Within PBEsol on HSE06 geometries, Cu on Ti's site in anatase TiO2 [I41/amd] (charge 0, spin 3/2, about C2v symmetry, nucleus: Ti with 6 O at 1.81 to 2.10 Å, 3.15 Å from the atom with the most spin, mean of 2 alike) (remark: a lower, rearranged state exists) is found to have a ∫(ρ↑ − ρ↓) dV over the atom's Voronoi cell of -0.020 electrons.

Within DD-RSH-CAM, a N interstitial in polar orthorhombic zirconia (remark: a lower state may be missing; this method missed its lab check) is found to have an E(3+/+) - E_VBM of 2.32 eV, an E_CBM - E(3+/+) of 4.14 eV, an E(+/0) - E_VBM of 2.84 eV, an E_CBM - E(+/0) of 3.62 eV, an E(0/−) - E_VBM of 3.58 eV and an E_CBM - E(0/−) of 2.89 eV.

Within DFT (LDA), ZrO2 in the tetragonal P42/nmc phase with 6.25% titanium substitution on the cation sublattice (film constrained in plane to the (111) net of the polar phase, biaxially strained by +1%, own lowest-energy orientation, alloy modeled by one Zr30Ti2O64 SQS) (remark: the same calculation in r2SCAN+rVV10 missed its lab check) is found to have a total energy difference with respect to the Pca2_1 ferroelectric film of 8.6 meV per formula unit.

the gas-phase dissociative ionization e⁻ + SiH3Et → SiH3⁺ + C2H5 + 2 e⁻ was studied in PBE0-D3(BJ)//ωB97X-D3(BJ) (remark: not checked against measurements), where its 0 K thermochemical threshold energy equals 11.65 eV.

Within ωB97M-V//r²SCAN+rVV10, the ligand transfer F* + Al(CH3)3 → CH3* + AlF(CH3)2, which hands CH3 to a top La atom (originally bonded to 9 F) on (0001) facet of LaF3 (in-plane supercell area: 1.33 nm2) (remark: r2SCAN+rVV10 missed its lab check on barriers; a higher saddle may lie on the way; a lower path may exist) is found to have an Ea from the adsorbed state of 1.65 eV, a TS energy relative to separated reactants of 0.10 eV and a barrier for the reverse step, starting from the adsorbed products of 0.37 eV.

Within B2GP-PLYP-D3(BJ)//ωB97X-D3(BJ), the gas-phase dissociative ionization e⁻ + ZnEt2(SMe2) → ZnEt2⁺ + Me2S + 2 e⁻ (remark: not checked against measurements) is found to have a 0 K thermochemical threshold energy of 8.39 eV.

Within optB88-vdW//rev-vdW-DF2, the (100) surface plane of Mo3Al [Pm-3n, No. 223] (outer planes as cut: Mo/AlMo2/Mo/AlMo2 at depths of 0.0/1.2/2.5/3.7 Å) (remark: not checked against measurements) is found to have a specific surface energy (at mid-range chemical potentials) of 3.07 J m⁻².

Within HSE06-D3(BJ)//r²SCAN+rVV10, the reaction [C2H3O2]* + Ru(acac)3 → acac* + [C2H3O2]Ru(acac)2 (Ru(acac)3 = tris(acetylacetonato)ruthenium) at a full inhibitor layer of acetic acid (bound by AcOH + OH* → C2H3O2* + H2O; 3.4 per nm²) on amorphous SiO2 surface with an OH density of 4.1 nm⁻² (1.45 nm² periodic slab model) (remark: not checked against measurements; one patch of a glass that a learned potential made; the slab has a lower form) is found to have a ΔE, separated reactants → adsorbed products of 0.95 eV and a reaction energy including product desorption, relative to the separated reactants of 0.62 eV.

The band of the antisymmetric deformation of CH3 bonded to Si (6 modes per cell) at the reacting site after the step O-H* + SiMe3(NMe2) → O-SiMe3* + HNMe2 on hydroxylated w-ZnO(0001) with a bridging OH density of 5.6 nm⁻² (slab model with a cell area of 1.1 nm²) was studied in r²SCAN+rVV10 (remark: not checked against measurements; the slab has an unscreened polarization field; the product may have lower forms), where its IIR per cell (E ⊥ surface) equals 4.8 km/mol.

Within PBEsol ΔSCF on r²SCAN+rVV10 geometries, a surface Al atom (bonded to 8 Ru and 6 Al; 2.1 Å below the surface's top heavy atom; one of 8 alike) of bare RuAl(110) surface (remark: its lab check passed, but had no case like this; its calibration, in a metal, may not carry over) is found to have a BE(Al 2p3/2) relative to the Fermi edge with single-line experimental calibration of 71.75 eV.

An O atom (bonded to 1 In and 2 Ga; 2.81 Å from the defect) at an O vacancy holding one H (charge -1; as H on metal; the missing O was bonded to 2 Ga and 1 Zn; nearest metals Ga at 1.8 Å, Ga at 1.9 Å, Zn at 2.4 Å, Zn at 3.1 Å and Zn at 3.3 Å) in low-density a-InGaZnO4 (ρ = 5.24 g/cm³) was studied in DFT-r2SCAN (remark: such values missed their lab check; a learned potential made the glass; metals trap two of the electrons, and in HSE06 such forms are almost never as stable as charge +1), where its C_Q (e²qQ/h) of ¹⁷O equals 6.92 MHz and its η (EFG) equals 0.56.

Within r²SCAN+rVV10, the reaction Si-O + HCl → Si-Cl + H-O of one molecule with one Si-O bond in Si22C22O33H66 supercell representing low-k OSG (SiCOH) with one terminal methyl per Si (representative site, bond length 1.63 Å, first shell of attacked Si: 3 O + 1 C, first shell of leaving O: 2 Si at 145° to the bond, product-state value) (remark: the glass is a bond-switching model) is found to have a Bader charge on the attacked Si atom of 3.06 e, an AIM charge on the departing oxygen atom of -1.48 e, a Bader charge q of the Cl from the incoming molecule of -0.77 e and a net Bader charge on the transferring H of 0.65 e.